Computed values

Within r²SCAN, YInSSe (R3m, rhombohedral) is found to have a harmonic mean of the directional hole effective masses of 0.349 m0, a modulus of rigidity (Hill average) of 16.10 GPa, a VRH Young's modulus of 40.89 GPa, a stiffness matrix element C11 of 69.65 GPa and a stiffness matrix element C12 of 21.04 GPa.